When Cu6BrF2I3 (#157) is calculated with LAK (remark: doubtful: it includes the strain energy of another functional's geometry), the E_mix (ref. Cu2BrI and Cu2FI, both P3m1) is 4.866 meV atom⁻¹. We ran SevenNet-0 (machine-learned potential) on Cu6Br2FI3 (#157) (remark: doubtful: the cell and its end members may not have kept one structure) and found that its E_mix (ref. Cu2BrI and Cu2FI, both P3m1) is 13.00 meV atom⁻¹.